First-principles data

Compound, System, Method, Remark, "Orders of magnitude in uptake-rate ratio, TaN(100) over Si₃N₄, at 150 °C", "Orders of magnitude in uptake-rate ratio, TaN(100) over Si₃N₄, at 250 °C", "Orders of magnitude in uptake-rate ratio, TaN(100) over Si₃N₄, at 350 °C"
"bare cubic TaN(100), distorted versus amorphous Si3N4 with 4.3 NH2 and 4.3 NH per nm²", "initial uptake of bis(acetylacetonato)dioxomolybdenum with no inhibitor, precursor at 10 Pa", transition-state theory on rev-vdW-DF2//r²SCAN+rVV10 (no better than guessing on published processes), "this method missed its lab check on sticking probabilities; first steps on ideal surfaces, not a film's selectivity; one patch of a glass that a learned potential made; the slab has a lower form; this approach missed its lab check on selectivity; uptake on Si3N4 may be too low; uptake on TaN(100) may be too high", 3.0, 3.8, 4.2